| Crystal | Space group | System | Functional | Remark | Isotropic ⁴³Ca hyperfine coupling a [MHz] | Axial ⁴³Ca hyperfine coupling b (A∥ = a + 2b) [MHz] |
|---|---|---|---|---|---|---|
| wurtzite AlN | P63mc | Ca on Al's site next to Sc on Al's site, charge 0, spin 1/2, about C1 symmetry, nucleus: Ca with 4 N at 2.18 to 2.23 Å, part of the defect, 2.23 Å from the atom with the most spin | r2SCAN on HSE06 geometries | the isotropic part lacks core polarization | -5.53 | -8.32 |